Calculated properties

Formula & Symmetry & Case & Method & Remark & Result \\
\hline
freestanding (100)-oriented Hf$_{0.5}$Zr$_{0.5}$O$_2$ thin film 8 cation layers thick, cut from the ferroelectric orthorhombic Pca2_1 phase & - & P$_s$ along c, interleaved Hf and Zr atomic layers, nothing adsorbed & r2SCAN+rVV10 & this method missed its lab check & percentage change from bulk in the separation of cation layers 7 and 8 (labelled from the positively polarised face) 1.5 % \\
IrAl & Pm-3m & free-standing 1.06 nm thick (110) film, 5 atomic layers, with 7.9 Cl atoms/nm² adsorbed in an ordered layer on the top face, 300 K, current along [1-10] & RPBE on rescaled r2SCAN geometries & not checked against measurements; the adsorbed atoms are so close that they probably repel and overlap & ballistic conductance per unit width G/W 4.74 G₀/nm; ballistic conductance per unit cross-sectional area 0.343 ×10¹⁵ S/m²; ratio of ballistic conductance per cross-sectional area to that of the bulk 1.07; fraction of bulk conductivity at the same constant scattering time 0.664; ballistic conductance ratio G/G$_{clean}$ (same crystallographic direction) 0.649 \\
α-quartz SiO$_2$ & P3$_2$21, No. 154 & substitutional Cu impurity at the Si site (Cu$_{\mathrm{Si}}$), M$_{tot}$ = 2 μ_B at q = -1, M$_{tot}$ = 1 μ_B at q = -2 & HISS & such values missed their lab check & vertical emission energy for radiative capture of an electron by the defect in charge state -1 3.06 eV; vertical photoionization energy for electron emission from charge state -2 5.33 eV; vertical emission energy for recombination of a valence band hole with the defect in charge state -2 3.64 eV; vertical optical ionization energy, hole to the valence band, initial charge state -1 5.91 eV \\
the gas-phase reaction Al(N(CH3)2)F2 → Al(CH3N)F2 + CH3 & - & - & r2SCAN-D4//PBE0-D3(BJ) & not checked against measurements & enthalpy of reaction at 298 K 337.1 kJ mol⁻¹ \\
Al$_7$InN$_8$ & Cm, No. 8 & Na interstitial defect (Na$_{\mathrm{i}}$), alloy with ordered site occupancies & DD-RSH-CAM & - & Na–N nearest-neighbour bond length for charge +1 2.10 Å \\
clean TiN(100) surface & - & reaction [C6H6N]* + Ru(EtCp)2 → EtCp* + [C6H6N]Ru(EtCp) (Ru(EtCp)2 = bis(ethylcyclopentadienyl)ruthenium) at a full inhibitor layer of aniline (bound by aniline → C6H6N* + ½ H2; 4.5 per nm²), A = 1.78 nm² per cell & rev-vdW-DF2//r2SCAN+rVV10 & not checked against measurements; from a constrained structure, not a true saddle & E$_{TS}$ − E(separated reactants) 6.58 eV; energy barrier with respect to the adsorbed state 7.07 eV \\
transition state in the aqueous oxidation of the Si-H bond of Si(GeH3)2(SiH3)-H (a cluster model of SiGe) by peracetic acid & - & 3 further explicit waters, etchant at 1 mol/L, one-step oxidation; at this point: Si-O forms, H-O forms, Si-H breaks, O-O breaks and H transfer & ωB97M-V/SMD//B3LYP-D4 & probably too high, as this functional overestimates saddles with a long O-O bond & Si-H Wiberg bond order (bond to the leaving group) 0.63; net atomic charge of the silicon centre from intrinsic atomic orbitals 0.13 e; IAO atomic charge on the departing H atom 0.01 e; Wiberg bond order of the Si–O bond being formed 0.12 \\
wurtzite Al0.75Sc0.25N with B on 2.08% of the cation sites & - & stress-free, one quasi-random Al35Sc12BN48 cell, lowest unconstrained path found for polarization reversal in 48 formula units & PBEsol & not checked against measurements & ferroelectric switching barrier 64.2 meV per formula unit \\